Calculated properties

Sr2GaMoO5N (Cc) was studied in HSE06 hybrid DFT, where its theoretical band gap equals 4.13 eV.
Within r2SCAN meta-GGA, Mg3B4 (No. 194) is found to have a density of 2.44 g/cm³, an energy above competing phases of 5 meV/atom, a cohesive energy of 4.42 eV/atom and a states at Fermi level of 0.23 per eV per atom.
Within HSE06 hybrid DFT, Ba2MgH2O2 (No. 139) is found to have a net magnetic moment of 0.00 μB per atom.
Within r2SCAN meta-GGA, barium dititanate (BaTi2O5) (No. 62) is found to have a bulk modulus of 57 GPa.